Q: What does GGA-PBEsol give for polar orthorhombic (Pca21) ZrO2 with Al on 6.25% of the cation sites and compensating vacancies on 1.56% of the O sites (stress-free, one quasi-random Zr30Al2O63 cell, uniform polarization reversal with oxygen crossing the cation planes, through Pbcm) (remark: the same calculation in r2SCAN+rVV10 missed its lab check; real films switch at far lower fields)?
A: The intrinsic coercive field for forward switching, from the steepest slope of the energy path is 16.0 MV/cm and the backward-switching intrinsic Ec, from the steepest gradient of the energy–polarization path is 13.1 MV/cm.

Task: estimate the HSE06 hybrid DFT result for the (O(As) + C(As)) complex in cubic aluminum arsenide (lowest formation energy configuration for each q) (remark: the pair may not be bound; not checked against measurements).
Answer: trap level Et − Ev (0/−2) 1.81 eV, shift per unit pressure of the (0/-2) defect level measured from the valence band edge, ET − EV -13 meV/GPa and pressure coefficient of the depth of the (0/-2) charge transition level below the conduction band edge -8 meV/GPa